DFT results

Calculations on Li2InNiF8 [#65] (under an applied pressure of 6 GPa) with r2SCAN meta-GGA (remark: doubtful) yield a directionally averaged hole effective mass (harmonic mean) of 4.045 m_0.
With DFT (PBEsol), we obtain for In3AlP3As [P3m1] (-2.25% biaxial strain in the (0001) plane, other dimensions held) a directionally averaged hole effective mass (harmonic mean) of 0.177 m_0, an energy relative to the unstrained structure of 13.40 meV per atom and an average in-plane stress (tensile positive) of -4.013 GPa.
Calculations on MgAl2GeO6 [R-3] with DFT-LDA yield a directionally averaged hole effective mass (harmonic mean) of 2.113 m_0.
With BEEF-vdW, we obtain for Li6AsBi [#187] a directionally averaged hole effective mass (harmonic mean) of 0.290 m_0.
With MS-B86bl, we obtain for Kr [#194] (under an applied pressure of 8 GPa) a directionally averaged hole effective mass (harmonic mean) of 1.159 m_0.
With WC, we obtain for Pb2ZnWO6 [I4/m] (remark: doubtful) a directionally averaged hole effective mass (harmonic mean) of 0.599 m_0.
With DFT-LDA, we obtain for C2H7N3O2 [#2] a directionally averaged hole effective mass (harmonic mean) of 3.389 m_0.
With rev-vdW-DF2, we obtain for CuReO4 [#110] (remark: doubtful) a directionally averaged hole effective mass (harmonic mean) of 5.524 m_0.
With DFT (PBEsol), we obtain for Li2RaGeSe4 [#121] a directionally averaged hole effective mass (harmonic mean) of 0.748 m_0.
Calculations on Hf6N6TeS2 [#162] with DFT-LDA (remark: doubtful) yield a directionally averaged hole effective mass (harmonic mean) of 0.399 m_0.
Calculations on TeSO4 [C2/c] with r2SCAN meta-GGA yield a directionally averaged hole effective mass (harmonic mean) of 2.385 m_0.
Calculations on BaHTeI [#186] with DFT (PBEsol) yield a directionally averaged hole effective mass (harmonic mean) of 1.024 m_0, a C11 of 19.93 GPa, a C12 of 21.93 GPa, a C13 of 9.12 GPa and a C33 of 11.84 GPa.
With WC, we obtain for Ca4Sn2S3O5 [#6] ((001)-plane biaxial strain: -0.5%) (remark: doubtful) a directionally averaged hole effective mass (harmonic mean) of 0.769 m_0.
Calculations on ordered Hf0.75Ti0.25S2 [#166] with TASK yield a directionally averaged hole effective mass (harmonic mean) of 0.383 m_0.
With r2SCAN meta-GGA, we obtain for ordered In0.1Ga0.1Al0.8As0.4P0.6 [#6] a directionally averaged hole effective mass (harmonic mean) of 0.311 m_0 and a median of the energy distribution of optical transitions of 5.008 eV.
Calculations on CsAgCdS2 [P2/c] with DFT-LDA yield a directionally averaged hole effective mass (harmonic mean) of 1.004 m_0.